Computed values

According to AFQMC on cohesion (with the RPA's size correction), RbHSeO₃ in P1̄ has an AFQMC cohesive energy of 3.65 eV/atom and a ratio of the correlation contribution to the total cohesive energy of 51 %.
According to AFQMC on cohesion (with the RPA's size correction), Sr₃(AsO₄)₂ in R3̄m has an AFQMC cohesive energy of 5.13 eV/atom and a ratio of the correlation contribution to the total cohesive energy of 41 %.
According to AFQMC on cohesion (with the RPA's size correction), CuGaGeS₄ in I4̄ has an AFQMC cohesive energy of 3.86 eV/atom and a ratio of the correlation contribution to the total cohesive energy of 46 %.
According to AFQMC on cohesion (with the RPA's size correction), PbO2 in I-42d has an AFQMC cohesive energy of 3.616 eV/atom and a ratio of the correlation contribution to the total cohesive energy of 67 %. Measurements on PbO2 (P42/mnm) find a cohesive energy of 3.35 eV per atom.
According to AFQMC on cohesion (with the RPA's size correction), CdAlSbTe in R3m has an AFQMC cohesive energy of 2.879 eV/atom and a ratio of the correlation contribution to the total cohesive energy of 47 %.
At the AFQMC on cohesion (with the RPA's size correction) level, CdAsP in I2₁2₁2₁ shows an AFQMC cohesive energy of 2.60 eV/atom and a ratio of the correlation contribution to the total cohesive energy of 65.4 %.
At the AFQMC on cohesion (with the RPA's size correction) level, hexagonal ZnSe shows an AFQMC cohesive energy of 2.87 eV/atom and a ratio of the correlation contribution to the total cohesive energy of 39 %. When ZnSe (F-43m) is measured, the cohesive energy is 2.58 eV per atom (heats of formation).
According to AFQMC on cohesion (with the RPA's size correction), Ag₂BeGeS₄ in I4̄ has an AFQMC cohesive energy of 3.737 eV/atom and a ratio of the correlation contribution to the total cohesive energy of 42 %.
At the AFQMC on cohesion (with the RPA's size correction) level, geikielite (MgTiO₃) in R3̄ shows an AFQMC cohesive energy of 6.10 eV/atom and a ratio of the correlation contribution to the total cohesive energy of 38 %.
According to AFQMC on cohesion (with the RPA's size correction), Sn4TeSe3 in Pm has an AFQMC cohesive energy of 3.418 eV/atom and a ratio of the correlation contribution to the total cohesive energy of 58 %.
According to AFQMC on cohesion (with the RPA's size correction), chalcopyrite CuGaS₂ has an AFQMC cohesive energy of 3.92 eV/atom and a ratio of the correlation contribution to the total cohesive energy of 44 %.
According to AFQMC on cohesion (with the RPA's size correction), rock-salt CaO in Fm3̄m has an AFQMC cohesive energy of 5.522 eV/atom and a ratio of the correlation contribution to the total cohesive energy of 33 %. In experiments on it, the cohesive energy is 1062 kJ/mol (standard enthalpy of atomisation).
According to AFQMC on cohesion (with the RPA's size correction), NiAs-type BaO in P6₃/mmc has an AFQMC cohesive energy of 5.082 eV/atom and a ratio of the correlation contribution to the total cohesive energy of 41 %. Experiment gives BaO (Fm-3m) a cohesive energy of 5.09 eV per atom.
According to AFQMC on cohesion (with the RPA's size correction), α-LiMgN in F4̄3m has an AFQMC cohesive energy of 3.46 eV/atom and a ratio of the correlation contribution to the total cohesive energy of 44.3 %.
According to AFQMC on cohesion (with the RPA's size correction), zinc-blende InP in F4̄3m has an AFQMC cohesive energy of 3.39 eV/atom and a ratio of the correlation contribution to the total cohesive energy of 48 %. Measurements on it find a cohesive energy of 158.6 kcal/mol.
According to AFQMC on cohesion (with the RPA's size correction), SrBi2O6 in P-31m has an AFQMC cohesive energy of 4.04 eV/atom and a ratio of the correlation contribution to the total cohesive energy of 61.1 %.